crystal & space group & case & theory & remark & energy of formation [eV] \\
\hline
YGa2AlN4 & Pmm2 & neutral Y-on-Ga antisite, 32-atom cell, from the pure elements & HSE06 hybrid DFT & - & -1.55 \\
Sn3Pb3SeTe5 & P2/m, No. 10 & neutral Pb monovacancy (next to 2 Se and 4 Te), 24-atom cell, from the pure elements & PET-OMAD-S (machine-learned potential) & - & 1.14 \\
ZrCa6Se8 & Fm-3m, No. 225 & neutral Ca monovacancy, 30-atom cell, from the pure elements & HSE06 hybrid DFT & doubtful: it includes the strain energy of another functional's geometry & 7.44 \\
RuCoNi2Si8 & I4/mmm & neutral Ni-on-Si antisite (site 2 of 2), 24-atom cell, from the pure elements & MACE-MPA-0 (machine-learned potential) & - & 0.23 \\
AlGa4Co & I4/mcm, No. 140 & neutral Al on the Co site, 24-atom cell, from the pure elements & r2SCAN meta-GGA & - & 1.92 \\
ZnSn3Cd2O6 & Cm, No. 8 & neutral Zn self-interstitial, 24-atom cell, from the pure elements & r²SCAN+D3(BJ) & - & 1.28 \\
Ga12Mg & Im-3, No. 204 & neutral Mg on the Ga site, 26-atom cell, Mg-rich & OFR2 & doubtful: it includes the strain energy of another functional's geometry & -0.31 \\
Sr3BiS4 & I4/mmm & neutral H interstitial, 32-atom cell, from the pure elements & vdW-DF3-opt1 & doubtful: it includes the strain energy of another functional's geometry & 0.20 \\
Ni3Pt3Ti2 & Pmmm, No. 47 & neutral Pt on the Ti site, 32-atom cell, from the pure elements & PET-OMat-S (machine-learned potential) & - & 2.33 \\
NiFeCs2C6N6 & Fm-3m, No. 225 & neutral N on the C site, 32-atom cell, from the pure elements & r2SCAN meta-GGA & - & 1.50 \\
NbTaC2 & R3m, No. 160 & neutral C monovacancy (site 1 of 2), 28-atom cell, from the pure elements & DFT (PBEsol) & - & 1.74 \\
OsPbBaO6 & P312, No. 149 & neutral O self-interstitial, 27-atom cell, from the pure elements & MACE-MPA-0 (machine-learned potential) & - & 0.19 \\
AlMg3Ba2Ge4 & P-4m2, No. 115 & neutral Ba self-interstitial, 30-atom cell, from the pure elements & DFT (PBEsol) & - & 3.38 \\
Sn3Rh9Y3Si2 & P-62m, No. 189 & neutral Rh monovacancy (12-fold site), 34-atom cell, from the pure elements & r2SCAN meta-GGA & - & 2.29 \\
ZnCd5Se3Te3 & P3m1, No. 156 & neutral Te monovacancy (site 1 of 3), 36-atom cell, from the pure elements & r2SCAN meta-GGA & - & 2.52 \\
FeLi2Br4 & Cmmm, No. 65 & neutral Li monovacancy, 28-atom cell, from the pure elements & SevenNet-l3i5 (machine-learned potential) & - & 2.28 \\
Sc2AlSi2 & Immm & neutral Si vacancy, 40-atom cell, from the pure elements & DFT (PBEsol) & - & 2.06 \\
AgCs2Cl7 & C2/m, No. 12 & neutral Cl monovacancy (4-fold site), 30-atom cell, from the pure elements & PET-OMat-S (machine-learned potential) & - & 0.75 \\
Ni8YCa3 & Cm, No. 8 & neutral Y on the Ca site (next to 3 Ca, 12 Ni and 1 Y), 36-atom cell, from the pure elements & MACE-MPA-0 (machine-learned potential) & - & -0.69 \\
BaPd4Bi2 & P42/mnm & neutral Pd-on-Ba antisite, 28-atom cell, from the pure elements & r²SCAN+SOC & doubtful: it includes the strain energy of another functional's geometry & 2.39 \\
Rh3Mn2Mg & P4/mmm, No. 123 & neutral Rh on the Mn site, 24-atom cell, from the pure elements & r2SCAN meta-GGA & - & 1.40 \\
Sn2CuPd5 & Pbam, No. 55 & neutral Sn on the Pd site (site 2 of 3), 32-atom cell, from the pure elements & r2SCAN meta-GGA & - & 1.44 \\
CoRu2Cr & P4/mmm, No. 123 & neutral Ru on the Cr site, 32-atom cell, from the pure elements & r2SCAN meta-GGA & doubtful & 0.49 \\
Sn4Ag3MgBa2 & P-4m2, No. 115 & neutral Mg on the Ag site (5-fold site), 30-atom cell, from the pure elements & r2SCAN meta-GGA & - & -0.14 \\
Sn3HfS8 & Pm, No. 6 & neutral Sn monovacancy (site 1 of 3), 24-atom cell, from the pure elements & r2SCAN meta-GGA & doubtful: it includes the strain energy of another functional's geometry & 4.47 \\
Tl6SI4 & P4/mnc & neutral Tl vacancy (site 2 of 2), 44-atom cell, from the pure elements & r2SCAN meta-GGA & doubtful: a missing or small moment may come from starting with too little spin, or none & 1.98 \\
Pt4HfScSi2 & Amm2, No. 38 & neutral Si on the Pt site (site 1 of 2), 32-atom cell, from the pure elements & DFT (PBEsol) & - & 1.81 \\
Zn3Au9La & P-1, No. 2 & neutral Au monovacancy (12-fold site), 26-atom cell, from the pure elements & SOGGA & doubtful: it includes the strain energy of another functional's geometry & 1.15 \\
In3Ga5N8 & Pm & neutral N interstitial, 32-atom cell, from the pure elements & HSE06 hybrid DFT & - & 3.90 \\
V3S5 & P1 & neutral S vacancy (site 6 of 10), 32-atom cell, V-rich & BEEF-vdW & doubtful: it includes the strain energy of another functional's geometry & 0.78 \\
CrNi3 & P63/mmc & neutral Ni vacancy, 24-atom cell, Ni-rich & HSE06 hybrid DFT & doubtful: it includes the strain energy of another functional's geometry & 0.70 \\
ScY5Sb6 & C2/m, No. 12 & neutral Y monovacancy (site 1 of 3), 36-atom cell, from the pure elements & DFT (PBEsol) & - & 4.79 \\